An H atom (neighbours Zn at 1.65 Å (which has 4 O), Zn at 1.82 Å (5 O); nearest O at 2.73 and 2.73 Å) at interstitial H (charge -1; as H on metal; nearest metals Zn at 1.6 Å, Zn at 1.8 Å, Ga at 3.0 Å, Zn at 3.4 Å and Zn at 3.4 Å) in amorphous InGaZnO4 quenched at 3 K/ps was studied in r²SCAN (remark: such values missed their lab check, which had only other elements; a learned potential made the glass; usually not the lowest form at this charge; includes a lasting rearrangement of the glass), where its nuclear quadrupole coupling constant C_Q of ²H equals 0.041 MHz and its electric-field-gradient (EFG) asymmetry η equals 0.73.

Within LAK on r²SCAN geometries, an H atom (of a hydroxyl; nearest O at 0.977 and 2.10 Å; its O has In at 2.17 Å (which has 5 O), In at 2.32 Å (6 O), In at 2.43 Å (5 O)) at an O vacancy holding two H (charge +2; as one H on metal and a hydroxyl; the missing O was bonded to 3 In; nearest metals In at 2.1 Å, In at 2.5 Å, Zn at 2.8 Å, In at 2.9 Å and Zn at 3.4 Å) in In-Ga-Zn oxide (amorphous, 4:2:3 metal atomic ratio) (remark: such values missed their lab check, which had only other elements; a learned potential made the glass) is found to have a nuclear quadrupole coupling constant C_Q of ²H of 0.263 MHz and an electric-field-gradient (EFG) asymmetry η of 0.03.

Within HSE06 on r²SCAN geometries, an H atom (neighbours Zn at 1.71 Å (which has 3 O), In at 2.07 Å (5 O); nearest O at 2.64 and 2.65 Å) at an O vacancy holding one H (charge +1; as H on metal; the missing O was bonded to 2 In, 1 Ga and 1 Zn; nearest metals Zn at 2.0 Å, In at 2.1 Å, Ga at 2.3 Å, In at 2.5 Å and Zn at 3.2 Å) in amorphous In-Ga-Zn oxide (In:Ga:Zn = 3:1:2) (remark: such values missed their lab check, which had only other elements; a learned potential made the glass) is found to have a nuclear quadrupole coupling constant C_Q of ²H of 0.033 MHz and an electric-field-gradient (EFG) asymmetry η of 0.67.

An H atom (neighbours Ga at 1.60 Å (which has 3 O), In at 1.97 Å (5 O); nearest O at 2.50 and 2.60 Å) at an O vacancy holding one H (charge +1; as H on metal; the missing O was bonded to 1 In and 2 Ga; nearest metals Ga at 1.8 Å, In at 2.0 Å, Ga at 2.7 Å, Ga at 3.0 Å and In at 3.2 Å) in amorphous ternary oxide containing indium and gallium in a mole ratio of 1 to 1 was studied in HSE06 on r²SCAN geometries (remark: such values missed their lab check, which had only other elements; a learned potential made the glass), where its nuclear quadrupole coupling constant C_Q of ²H equals 0.079 MHz and its electric-field-gradient (EFG) asymmetry η equals 0.27.

Within HSE06 on r²SCAN geometries, an H atom (of a hydroxyl; nearest O at 0.987 and 1.84 Å; its O has In at 2.27 Å (which has 6 O), In at 2.27 Å (5 O), In at 2.40 Å (5 O)) at an O vacancy holding two H (charge +2; as one H on metal and a hydroxyl; the missing O was bonded to 3 In; nearest metals In at 1.9 Å, In at 2.1 Å, In at 2.3 Å, In at 3.1 Å and Ga at 3.3 Å) in In-Ga-Zn oxide (amorphous, 2:1:1 metal atomic ratio) (remark: such values missed their lab check, which had only other elements; a learned potential made the glass) is found to have a nuclear quadrupole coupling constant C_Q of ²H of 0.227 MHz and an electric-field-gradient (EFG) asymmetry η of 0.07.

An H atom (neighbours Zn at 1.69 Å (which has 3 O), In at 1.93 Å (5 O); nearest O at 2.77 and 2.81 Å) at an O vacancy holding two H (charge 0; as two H on metals; the missing O was bonded to 2 In and 2 Zn; nearest metals Zn at 1.9 Å, In at 2.2 Å, Zn at 2.5 Å, In at 2.5 Å and Zn at 3.0 Å) in In-Ga-Zn oxide (amorphous, 3:1:1 metal atomic ratio) was studied in r²SCAN (remark: such values missed their lab check, which had only other elements; a learned potential made the glass), where its nuclear quadrupole coupling constant C_Q of ²H equals 0.062 MHz and its electric-field-gradient (EFG) asymmetry η equals 0.22.

Within HSE06 on r²SCAN geometries, an H atom (of a hydroxyl; nearest O at 0.966 and 2.40 Å; its O has Ga at 2.03 Å (which has 6 O), In at 2.29 Å (6 O), In at 2.32 Å (4 O)) at interstitial H (charge -1; as a hydroxyl; nearest metals In at 2.6 Å, Ga at 2.6 Å, In at 2.8 Å, In at 2.8 Å and In at 3.1 Å) in amorphous ternary oxide containing indium and gallium in a mole ratio of 3 to 1 (remark: such values missed their lab check, which had only other elements; a learned potential made the glass; it may ionize in a larger cell; metals trap two of the electrons, and in HSE06 such forms are almost never as stable as charge +1; includes a lasting rearrangement of the glass) is found to have a nuclear quadrupole coupling constant C_Q of ²H of 0.302 MHz and an electric-field-gradient (EFG) asymmetry η of 0.01.

Within HSE06 on r²SCAN geometries, an H atom (neighbours In at 1.84 Å (which has 5 O), In at 2.01 Å (3 O); nearest O at 2.69 and 2.73 Å) at an O vacancy holding two H (charge 0; as two H on metals; the missing O was bonded to 3 In; nearest metals In at 1.7 Å, In at 2.3 Å, In at 2.3 Å, In at 3.1 Å and In at 3.6 Å) in In-Ga-Zn oxide (amorphous, 10:1:1 metal atomic ratio) (remark: such values missed their lab check, which had only other elements; a learned potential made the glass) is found to have a nuclear quadrupole coupling constant C_Q of ²H of 0.051 MHz and an electric-field-gradient (EFG) asymmetry η of 0.38.

Within r²SCAN, an H atom (of a hydroxyl; nearest O at 0.971 and 2.15 Å; its O has Ga at 2.02 Å (which has 5 O), Ga at 2.02 Å (5 O), Zn at 2.29 Å (5 O)) at interstitial H (charge -1; as a hydroxyl; nearest metals Ga at 2.5 Å, Ga at 2.6 Å, Zn at 2.7 Å, Zn at 2.7 Å and Zn at 3.0 Å) in In-Ga-Zn oxide (amorphous, 2:1:2 metal atomic ratio) (remark: such values missed their lab check, which had only other elements; a learned potential made the glass; it may ionize in a larger cell; metals trap two of the electrons, and in HSE06 such forms are almost never as stable as charge +1; includes a lasting rearrangement of the glass) is found to have a nuclear quadrupole coupling constant C_Q of ²H of 0.279 MHz and an electric-field-gradient (EFG) asymmetry η of 0.07.

An H atom (of a hydroxyl; nearest O at 0.993 and 1.64 Å; its O has Zn at 2.02 Å (which has 4 O), In at 2.23 Å (6 O), In at 2.50 Å (6 O)) at interstitial H (charge +1; as a hydroxyl; nearest metals Zn at 2.1 Å, Zn at 2.4 Å, In at 2.6 Å, In at 2.7 Å and Zn at 2.7 Å) in amorphous ternary oxide containing indium and zinc in a mole ratio of 1 to 3 was studied in r²SCAN (remark: such values missed their lab check, which had only other elements; a learned potential made the glass; includes a lasting rearrangement of the glass), where its nuclear quadrupole coupling constant C_Q of ²H equals 0.201 MHz and its electric-field-gradient (EFG) asymmetry η equals 0.04.

Within r²SCAN, an H atom (neighbours Zn at 1.74 Å (which has 3 O), In at 1.90 Å (5 O); nearest O at 2.46 and 2.48 Å) at an O vacancy holding one H (charge -1; as H on metal; the missing O was bonded to 3 In and 1 Zn; nearest metals Zn at 1.8 Å, In at 1.8 Å, In at 2.2 Å, Zn at 2.9 Å and In at 3.2 Å) in amorphous ternary oxide containing indium and zinc in a mole ratio of 2 to 1 (remark: such values missed their lab check, which had only other elements; a learned potential made the glass; it may ionize in a larger cell; metals trap two of the electrons, and in HSE06 such forms are almost never as stable as charge +1) is found to have a nuclear quadrupole coupling constant C_Q of ²H of 0.052 MHz and an electric-field-gradient (EFG) asymmetry η of 0.39.

Within LAK on r²SCAN geometries, an H atom (of a hydroxyl; nearest O at 0.980 and 2.63 Å; its O has In at 2.18 Å (which has 6 O), In at 2.18 Å (6 O), In at 2.27 Å (6 O)) at interstitial H (charge -1; as a hydroxyl; nearest metals Zn at 2.3 Å, In at 2.5 Å, In at 2.6 Å, In at 2.6 Å and In at 2.8 Å) in In-Ga-Zn oxide (amorphous, 4:1:1 metal atomic ratio) (remark: such values missed their lab check, which had only other elements; a learned potential made the glass; it may ionize in a larger cell; metals trap two of the electrons, and in HSE06 such forms are almost never as stable as charge +1) is found to have a nuclear quadrupole coupling constant C_Q of ²H of 0.257 MHz and an electric-field-gradient (EFG) asymmetry η of 0.06.